Computed values

Crystal & System & Theory & Remark & Result \\
\hline
bare amorphous Al$_{2}$O$_{3}$ surface & inhibitor layer of aniline (bound by aniline → C6H6N* + H*), 1.11 nm² cell & HSE06-D3(BJ)//r2SCAN+rVV10 & r2SCAN+rVV10 missed its lab check on layers' densities and losses; one patch of a glass that a learned potential made & θ$_{sat}$, until sites run out or further molecules gain over 0.7 eV less than the first 2.7 molecules per nm² \\
the reaction Ir(C2H4)2(acac)(g) → Ir(s) + 2 C2H4(g) + 3/2 C2H2(g) + 2 CO(g) + 2 H2(g) & acac: acetylacetonate & RPBE//rev-vdW-DF2 & this method missed its lab check, putting depositions too far uphill & reaction energy (electronic) 5.42 eV; reaction free energy at 200 °C with each gas at 1 bar -0.04 eV; reaction free energy at 300 °C with each gas at 1 bar -1.00 eV; reaction free energy at 400 °C with each gas at 1 bar -1.97 eV \\
w-ZnO & (0001) film at -3% biaxial strain & r2SCAN+rVV10 & this method missed its lab check & ion-clamped dielectric constant perpendicular to c 4.36; ε$_{∞}$,∥ 4.60 \\
reaction Ti(CH2)* → Ti* + CH2* on Si-terminated TiSi(210) (axes b < c < a) & - & rev-vdW-DF2 & this method puts whole depositions too far uphill & surface reaction energy ΔE, each adsorbate in its own cell 0.35 eV \\
H interstitial in amorphous In-Ga-Zn-O (In:Ga:Zn = 10:1:1) & charge -1, with H bonded to In at 1.92 Å, In at 1.98 Å, and 2.46 Å from the nearest O & r²SCAN & a learned potential made the glass; this method's wavenumbers just missed their lab check & maximum harmonic vibrational wavenumber of H 1228 1/cm; Bader charge of H -0.42 e \\
adlayer of CH on the Si-terminated (111) surface of CoSi$_{2}$ & 1.12 nm² cell & rev-vdW-DF2 & - & Φ at 0.9 adsorbates per nm² 4.89 eV; average QTAIM (Bader) charge per adsorbate at 0.9 nm⁻² -1.43 e \\
ferroelectric o-phase (Pca21) HfO$_{2}$ (001) layer between two grounded Nb-terminated NbN (111) contacts & 8 cation planes thick, rock-salt NbN strained to fit the film, abrupt single-domain model, polarization counted from cubic fluorite, at the interface that the polarization points toward & r2SCAN+rVV10 & not checked against measurements & d(outermost film cations–first electrode plane) 2.58 angstrom; intralayer buckling of the electrode's 1st layer 0.45 angstrom; Q$_{Bader}$/A of the electrode's nearer half 1.60 e/nm²; mean O Bader charge (outermost O sites of the film) -1.32 e; height of the film's outermost O atom relative to its last cation plane 0.93 angstrom \\
organosilicate glass (SiCOH) with CH3/Si = 2/3 (Si$_{27}$C$_{18}$O$_{45}$H$_{54}$ model) & reaction Si-O + HBr → Si-Br + H-O of one molecule with one Si-O bond, at one 1.62 Å bond picked as typical, with the attacked Si bonded to 3 O and 1 C, and the leaving O to 2 Si at an angle of 150° to the bond & PBE0-D3(BJ) on r2SCAN+rVV10 geometries & not checked against measurements; the glass is a bond-switching model & energy of the pre-reaction complex relative to the gas-phase molecule and the bare glass -0.26 eV \\
the gas-phase reaction P(NEt2)3 → P(NHEt)(NEt2)2 + C2H4 & - & r2SCAN-D4//PBE0-D3(BJ) & not checked against measurements & reaction enthalpy ΔH$_{r}$ at T = 298 K 77.4 kJ/mol \\
amorphous InGaZnO$_{4}$ & Zn atom (bonded to 5 O; to 4 O without the defect; 3.96 Å from the defect) at interstitial H (charge -1; as H on metal; nearest metals Zn at 1.8 Å, Ga at 1.8 Å, In at 2.1 Å, In at 2.7 Å and Zn at 3.1 Å) & HSE06 on r2SCAN geometries & such values missed their lab check; a learned potential made the glass; usually not the lowest form at this charge; the sign means little, as η is near 1 & QCC C_Q for Zn-67 16.2 MHz \\
bare tungsten(110) & HfCl4 adsorbed on a full inhibitor layer of ethanethiol (bound by EtSH → C2H5S* + ½ H2; 6.1 per nm²), 1.48 nm² cell & r2SCAN+rVV10 & - & d$_{min}$(Cl_molecule–H_inhibitor) 2.97 angstrom; height of the precursor Hf atom above the topmost heavy atom of the undisturbed layer 3.8 angstrom; net Bader charge on the adsorbed molecule -0.03 e \\
β-Si$_{3}$N$_{4}$(0001) with NH$_{2}$ and NH coverages of 6.0 and 6.0 nm⁻² & band of the N-H stretch of weakly hydrogen-bonded NH2 bonded to Hf and Si (one mode per cell) at the reacting site before the step N-HfCl3* + NH3 → N-HfCl2(NH2)* + HCl (earlier: HfCl4 binds at N-H and loses Cl as HCl), 1.5 nm² cell & PBEsol & such values missed their lab check in r2SCAN+rVV10 & harmonic frequency 3163 1/cm \\